DFT results

Hf2TiSiO8 (I-4m2) (+2.4% uniaxial strain along [110]) was studied in optB88-vdW, where its energy relative to the unstrained structure equals 2.993 meV per atom and its uniaxial tensile stress (negative in compression) equals 3.549 GPa.
Within r²SCAN, TaCuAl (Amm2) (at 6 GPa) is found to have a maximum first-shell bond length around tantalum of 3.058 Å and a relative change in volume ΔV/V<sub>0</sub> of -3.025 %.
Fe<sub>2</sub>OF<sub>3</sub> (Cmcm) was studied in LDA+U (remark: not the ground state), where its calculated band gap equals 0.00 eV.
Within GGA-PBE, TiSi<sub>4</sub>C<sub>4</sub>Sn (P3m1) is found to have a volume of 13.4 Å³ per atom.
zinc-blende ZnS (F-43m) was studied in GGA-PBEsol, where its ΔE<sub>f</sub> equals -0.82 eV atom⁻¹. In the lab, it shows a formation enthalpy of -206 kJ/mol (sphalerite, 298 K).
Within GGA-PBEsol, WGePbO<sub>6</sub> (P2) (under an applied pressure of 2 GPa) is found to have a lattice constant a of 5.938 Å, a lattice parameter b of 4.624 Å, a c of 5.901 Å, a ρ<sub>calc</sub> of 5.971 g/cm³, an average distance from each atom to its closest neighbor of 1.795 Å and a shortest O–neighbor distance in the first coordination shell of 1.689 Å.
AuAg<sub>3</sub> (P-6m2) was studied in MACE-MPA-0 (machine-learned potential), where its ΔE<sub>f</sub> equals -0.02 eV atom⁻¹.
Within PET-OMAD-S (machine-learned potential), Co<sub>2</sub>SSb<sub>2</sub>O (Pm) (-0.75% (010) biaxial strain) is found to have a volume of 15.0 Å³ per atom.
Within rev-vdW-DF2, Sn<sub>3</sub>SeO<sub>6</sub> (P-1) (-0.8% (001) biaxial strain) is found to have a lattice constant a of 5.572 Å, a lattice parameter b of 7.176 Å, a c of 8.348 Å, a ρ<sub>calc</sub> of 5.409 g/cm³, an average distance from each atom to its closest neighbor of 1.937 Å and a shortest Sn–neighbor distance in the first coordination shell of 2.162 Å.
Within GGA-PBEsol, Mg<sub>3</sub>PAs (Pmm2) (-3% (010) biaxial strain) is found to have a frequency of the lowest Γ-point optical mode (negative values denote imaginary frequencies) of 105.9 1/cm.
Within HSE06+D3(BJ)-ATM, Hf2ZrTiO8 (C222) (+2.4% biaxial strain in the (001) plane) is found to have a calculated lowest direct bandgap of 4.654 eV.
K3SbBi2O9 (P4/mmm) was studied in r²SCAN (remark: doubtful), where its density of states within about 0.4 eV of the Fermi energy equals 0.149 states/eV per atom.